DFT results

Crystal	System	Functional	Remark	A_iso(⁶⁹Ga) [MHz]	Dipolar hyperfine coupling T(⁶⁹Ga) (A∥ = A_iso + 2T) [MHz]
gallium mononitride	interstitial lithium neighboring a calcium substitutional on gallium, charge +1, spin 1/2, about Cs symmetry, nucleus: Ga with 4 N at 1.91 to 2.00 Å, 2.0 Å from the atom with the most spin	PBEsol on HSE06 geometries	the isotropic part lacks core polarization	-48.2	-2.28